* Ba2ThZr4N8 (I4/mmm): r2SCAN ρ 6.80 g/cc, energy relative to competing phases -44 meV per atom, energy of cohesion 6.46 eV/atom
* Fe₈Mg₇LiGe₈ (P4mm, #99), double counting: fixed, bands: r2scan, kelvin: 600: r2SCAN+DMFT at 600 K with a fixed double counting, paramagnetic DMFT-calculated electronic gap of the paramagnet 0.0 eV, largest long-lived local moment of the paramagnet along a single axis from dynamical mean-field theory 1.54 Bohr magnetons, highest DMFT-calculated instantaneous local moment along the quantization axis 2.20 Bohr magnetons
* Fe₂W₄Ge (Pnma, #62): r2SCAN highest magnetic moment on any atom 2.61 Bohr magnetons, net magnetization 0.00 T, magnitude of the spin polarisation of the Fermi-level density of states 0.00 %, energy of the lowest non-ferromagnetic order relative to the ferromagnetic state -17 meV per magnetic atom
* GaCuMnLi (F4̄3m, #216): r2SCAN atomic volume 13.2 Å^3/atom